Simulation summary

Li3BO [No. 166] | DFT (r2SCAN) | calculated band gap: 0.00 eV
LaEuSbTe [No. 123] | r2SCANh | calculated band gap: 0.20 eV
lithium aluminum niobium oxide Li2AlNbO4 [No. 194] | DFT (r2SCAN) | calculated band gap: 2.20 eV
rubidium lithium fluoride Rb3LiF4 [No. 167] | hybrid DFT (HSE06) | calculated band gap: 7.60 eV
BeTaBO5 [No. 14] | hybrid DFT (HSE06) | calculated band gap: 4.34 eV
thallium rhodium sulfide TlRh5S8 [No. 2] | hybrid DFT (HSE06) | calculated band gap: 1.25 eV
W4B4Se11S [No. 164] | an optimally tuned hybrid with spin-orbit coupling | calculated band gap: 1.66 eV
zinc beryllium telluride ZnBe2Te3 [No. 9] | hybrid DFT (HSE06) | calculated band gap: 2.77 eV
potassium copper oxide K6Cu5O6 [No. 65] | r2SCAN+U | calculated band gap: 0.00 eV
magnesium telluride MgTe3 [No. 11] | HSEsol | calculated band gap: 0.54 eV
potassium barium niobium oxide K3BaNb4O12 [No. 229] | DFT (r2SCAN) | calculated band gap: 0.00 eV
InTaO2F2 [No. 123] | hybrid DFT (HSE06) | calculated band gap: 3.11 eV
dipotassium hexafluoronickelate [No. 186] | hybrid DFT (HSE06) | calculated band gap: 4.58 eV
barium iridium silicide BaIr2Si2 [No. 14] | DFT (r2SCAN) | calculated band gap: 0.00 eV
Pt-Hg-Zn compound PtHgZn [No. 47] | r2SCAN+rVV10 | calculated band gap: 0.00 eV
calcium yttrium sulfide CaY2S3 [No. 12] | DFT (r2SCAN) | calculated band gap: 0.00 eV
sodium silver gold selenide Na3AgAu2Se3 [No. 11] | r2SCANh | calculated band gap: 2.43 eV
titanium niobium vanadium oxide TiNbVO6 [No. 8] | hybrid DFT (HSE06) | calculated band gap: 2.13 eV
TlLuTe2 [R-3m] | hybrid DFT (HSE06) | calculated band gap: 0.99 eV
magnesium platinum oxide MgPtO2 [No. 12] | hybrid DFT (HSE06) | calculated band gap: 2.02 eV
Dy-Cu-Zn-Al compound DyCuZnAl2 [No. 107] | DFT (PBEsol) (remark: 4f levels left out) | calculated band gap: 0.00 eV
Hf3Ru3As2Te [P-62m] | r2SCAN+rVV10 | calculated band gap: 0.00 eV
gadolinium(III) oxide [No. 62] | hybrid DFT (HSE06) | calculated band gap: 3.66 eV [experimental value: Gd2O3 (cubic, Ia-3): band gap = 5.4 eV]
Li2SrGeTe4 [I-42m] | HSE06+D3 | calculated band gap: 0.59 eV
α-sodium aluminum dioxide [No. 166] | GW (G0W0@r2SCAN) | calculated band gap: 8.52 eV
indium aluminum antimonide InAlSb2 [No. 122] | hybrid DFT (HSE06) | calculated band gap: 1.34 eV
Li2TaNbRh2In2 [No. 115] | HSEsol | calculated band gap: 1.29 eV
K2SiN2 [No. 122] | DFT (r2SCAN) | calculated band gap: 0.08 eV
tin arsenide Sn2As5 [No. 2] | hybrid DFT (HSE06) | calculated band gap: 0.00 eV
calcite-type aluminium orthoborate | DD-r2SCANH | calculated band gap: 10.12 eV
Hf2TiWAl3 [P6mm] | DFT (r2SCAN) | calculated band gap: 0.00 eV
lithium yttrium zinc phosphide Li4YZnP3 [No. 160] | r2SCAN+rVV10 | calculated band gap: 0.76 eV